Task: estimate the r2SCAN result for tetragonal TiWRu3Co3 in P4mm, No. 99.
Answer: lattice constant a 3.699 Å and lattice constant c 7.413 Å

Task: estimate the r2SCAN result for a substitutional Hf impurity at the La site in trigonal NaCaLaF6 in P3, No. 143 (1 in 6).
Answer: lattice constant a 6.066 Å, lattice constant c 3.685 Å, mean distance from the doped site to its 9 nearest neighbours 2.177 Å and change in volume per atom -1.629 %

Task: estimate the r2SCAN result for Mn substituting for Nb in Nb3Te in Pm-3n (1 in 24).
Answer: lattice constant a 5.262 Å, mean distance from the doped site to its 14 nearest neighbours 3.054 Å and change in volume per atom -0.350 %

Q: What does r2SCAN give for tetragonal TaWMo3 in I4mm, No. 107?
A: The lattice constant a is 3.175 Å and the lattice constant c is 15.97 Å.